CCSD(T)//ωB97X-D3(BJ) run on gas-phase dissociative ionization e⁻ + InMe(NH2)2 → In(NH2)2 + CH3⁺ + 2 e⁻ (remark: not checked against measurements) finished: thermochemical threshold E_th(0 K) = 12.56 eV
r2SCAN run on non-crystalline In–Ga–Zn oxide with [In]:[Ga]:[Zn] = 3:1:2, O atom (bonded to 2 In and 2 Zn at 1.94 to 2.63 Å), sample 4, generated by quenching, no defect introduced (remark: such values missed their lab check; a learned potential made the glass) finished: C_Q (e²qQ/h) of ¹⁷O = -2.63 MHz, η (EFG) = 0.30
ωB97M-V//ωB97X-D3(BJ) run on gas-phase dissociative ionization e⁻ + Si(NMe2)2(OEt) → Si(NMe2)2⁺ + OEt + 2 e⁻ (remark: not checked against measurements; a structure keeps a stray imaginary mode) finished: thermochemical threshold E_th(0 K) = 10.28 eV
r2SCAN run on O vacancy with added N near the amorphous HfO2/amorphous InGa3Zn2O8 interface, 1.0 Å into the a-HfO2 from interface 1 (remark: one site in one model; includes a wider rearrangement of the stack; a lower structure may be missing; not checked against measurements) finished: reaction energy of passivation with N2 as the atomic reservoir, E_F at midgap of amorphous InGa3Zn2O8 (negative if exothermic) = 1.55 eV, ΔE of the reaction defect + NH3 → passivated defect + 3/2 H2 at E_F = midgap of amorphous InGa3Zn2O8 (ΔE < 0 exothermic) = 2.54 eV
LAK run on O vacancy in a TaN(001)/amorphous HfO2/TaN(001) stack, site in the amorphous HfO2 film with 4 Hf bonds, 5.7 Å from the electrode's outermost plane at interface 2, 8.0×10¹³ cm⁻² (remark: one site in one model; not checked against measurements) finished: defect formation energy, E_F set by the metal electrode, μ from the total energy of the O2 molecule = 6.37 eV, energy cost of moving oxygen from this site to an interstitial site deep in the electrode (negative when favourable) = 5.26 eV, oxygen scavenging energy of this site, with the O filling an existing N vacancy of the electrode (negative = favorable) = 4.97 eV, energy change on moving this site's O atom to the closer interface (negative if energetically favorable) = 2.66 eV
r2SCAN+rVV10 run on restructured amorphous InGaZnO4 bearing OH groups, of which 5.2 per nm² have been replaced with bromine, reaction OH(surface) + HBr(g) → Br(surface) + H2O(g), 1.16 nm^2 surface supercell (remark: not checked against measurements; a rebuilt layer, which a real surface needn't reach; one patch of a glass that a learned potential made) finished: coverage-averaged reaction energy, 0 → this coverage = -0.66 eV, mean energy change of the reaction on going from 3.4 nm⁻² to this coverage = -0.34 eV
HSE06-D3(BJ)//r2SCAN+rVV10 run on a-Si3N4 with 4.3 NH2/nm² and 4.3 NH/nm², reaction Ru(tmm)(CO)3 → Ru(tmm)(CO)2* + CO (Ru(tmm)(CO)3 = tricarbonyl(trimethylenemethane)ruthenium) at a full inhibitor layer of HCOOH (bound by HCOOH + NH2* → CHO2* + NH3; 4.3 per nm²), simulation cell cross-section 1.16 nm² (remark: not checked against measurements; its edge-sharing tetrahedra may be unusually reactive; one patch of a glass that a learned potential made; the slab has a lower form) finished: energy of the adsorbed products relative to the separated reactants = 0.49 eV, reaction energy including product desorption, relative to the separated reactants = 0.82 eV
RPBE//rev-vdW-DF2 run on Mo(ads) on Mo(110) (C precoverage: 7.1 atoms per nm²), cell cross-section 1.12 nm^2 (remark: the same calculation in rev-vdW-DF2 missed its lab check on clean surfaces; the surface itself rearranges; the layer rearranges into a lower form than its reference; the layer has a lower arrangement that the search missed; the search may have missed a lower arrangement of the layer; may include a further rebuilding of the surface) finished: E_f vs. bulk Mo = -0.35 eV, change in E_ads with respect to the pristine surface (positive = less strongly bound) = -1.34 eV
RPBE//rev-vdW-DF2 run on the reaction CFCO* → CF* + CO* on Rh(211) finished: transition-state energy relative to the adsorbed reactant = 0.65 eV
r2SCAN+rVV10 run on layered hexagonal GaN alloyed with Mg and Ti (12.5% and 12.5% of the cation sublattice, respectively), flat layers imposed, stress-free, Ga36Mg6Ti6N48 SQS supercell, one configuration finished: effective CN of N = 3.9, average bond length of N = 1.979 Å
r2SCAN run on zircon-type HfSiO4, defect pair of a substitutional Cl impurity at the O site and the O vacancy, in the lowest-lying minimum on its diffusion path (remark: a rival form or path lies close; not checked against measurements) finished: Ω_rel for q = +3 with E_F at the valence-band maximum = 10.3 Å³, relaxation volume of the defect with charge +3, electron chemical potential at the CBM = 22.2 Å³
r2SCAN run on 3C-SiC, substitutional Na impurity at the Si site finished: minimum Na–C interatomic distance in charge state -1 = 2.18 Å, Na displacement from the ideal lattice site, charge state -1 = 0.07 Å, minimum Na–C interatomic distance in charge state -2 = 2.18 Å, Na displacement from the ideal lattice site, charge state -2 = 0.03 Å